First-principles data

Q: What does DFT (r2SCAN) give for V5Pd (Cmmm) (uniaxial strain ∥ [001]: -2.25%)?
A: The min. optical phonon freq. at Γ (imag. as negative) is 139.3 cm-1.

Task: estimate the BEEF-vdW result for Ca4OS3 (Pmn21) (shear strain of +1.2% between the [100] and [010] directions).
Answer: theoretical Eg^dir 3.049 eV

Task: estimate the DFT (r2SCAN) result for Ba2CaSeO6 (Fm-3m).
Answer: atomic volume 13.8 Å³/atom

Q: What does DFT (PBEsol) give for Ir2SnGeTe8 (P-1)?
A: The polycrystalline longitudinal elastic wave velocity vl is 3.186 km s⁻¹, the vt (polycrystal) is 1.672 km s⁻¹ and the elastic Debye temperature θD is 187.5 K.

Task: estimate the DFT (PBEsol) result for Cs5CuAs2 (R-3m).
Answer: elastic tensor component C33 42.45 GPa, elastic tensor component C44 4.06 GPa, highest Gamma-point phonon wavenumber of the calculated cell 264.9 cm-1, νH 0.332, polycrystalline longitudinal elastic wave velocity vl 2.270 km s⁻¹ and vt (polycrystal) 1.139 km s⁻¹

Task: estimate the SOGGA result for chalcopyrite ZnSiN2.
Answer: min. optical phonon freq. at Γ (imag. as negative) 177.1 cm-1, average electronic part of the relative permittivity 5.280, direction-averaged n(0) 2.298 and optical anisotropy Δn (ne − no) -0.030
Measurements on ZnSiN2 (Pna21) find a refractive index of 2.205 (film, at 676.4 nm, along c, TE max guided mode, assumed to be n_z).

Task: estimate the DFT (r2SCAN) result for TaFePtPd (I-4m2) (-2% equibiaxial strain in (001)).
Answer: lattice constant a 3.779 Å, lattice constant c 8.124 Å, crystal density 15.41 g/cc, ⟨dNN⟩ 2.672 Å, minimum first-shell coordination distance d_min of Fe 2.672 Å and distance from Fe to its farthest first-shell neighbor 2.774 Å

Q: What does PET-MAD-S 1.6 (machine-learned potential) give for SnPb4Se2Te3 (R3m)?
A: The shear modulus (VRH average) is 20.97 GPa, the Young's modulus (Voigt–Reuss–Hill average) is 53.78 GPa, the νH is 0.282, the polycrystalline longitudinal elastic wave velocity vl is 3.010 km s⁻¹, the vt (polycrystal) is 1.659 km s⁻¹ and the elastic Debye temperature θD is 172.6 K.

Task: estimate the HSEsol result for rock-salt ZrC (Fm-3m) (+1% uniaxial strain along [111]).
Answer: theoretical energy band gap 0.00 eV

Q: What does PBEsol+DMFT give for RhPtCu2Te8 (C2/m)?
A: The maximum long-time d-shell magnetic moment in the paramagnetic phase is 0.041 μ_B, the largest unscreened (instantaneous) d-shell local moment is 1.142 μ_B and the quasiparticle mass renormalization is 1.009.

Q: What does DFT (PBEsol) give for Sn4PbGeSi2 (I-4)?
A: The average DOS within approximately ±0.4 eV of the Fermi level is 0.091 states/eV per atom, the shear modulus (VRH average) is 28.15 GPa, the Young's modulus (Voigt–Reuss–Hill average) is 71.17 GPa, the highest Gamma-point phonon wavenumber of the calculated cell is 336.0 cm-1, the E_mix (ref. Sn2GeSi and Sn2PbSi, both I-42d) is 14.05 meV/atom and the νH is 0.264.

Task: estimate the CHGNet 0.3.0 (machine-learned potential) result for orthorhombic CrB (shear strain of +0.75% between the [001] and [010] directions) (remark: without LO-TO splitting).
Answer: highest-frequency Γ mode without LO–TO splitting 519 cm-1

Q: What does DFT (r2SCAN) give for K3In2I5 (C2/m)?
A: The atomic volume is 44.0 Å³/atom.

Q: What does DFT (PBEsol) give for Ga3P2As (Pmn21)?
A: The min. optical phonon freq. at Γ (imag. as negative) is 64.45 cm-1, the lattice thermal conductivity (κxx + κyy + κzz)/3 at 300 K is 33.90 W/mK and the average lattice thermal conductivity of the isotopically pure crystal at 300 K is 34.86 W/mK.

Task: estimate the DFT (PBEsol) result for MgGdPtGe2 (I-4m2).
Answer: atomic volume 18.5 Å³/atom

Task: estimate the DFT (PBEsol) result for Ba4SnGeSeS7 (P1).
Answer: hole conductivity effective mass (directional harmonic mean) 0.502 m₀, shear modulus (VRH average) 14.03 GPa, Young's modulus (Voigt–Reuss–Hill average) 36.25 GPa, highest Gamma-point phonon wavenumber of the calculated cell 381.6 cm-1, E_mix (ref. Ba4Sn2SeS7 and Ba4Ge2SeS7, both P1) 7.137 meV/atom and νH 0.292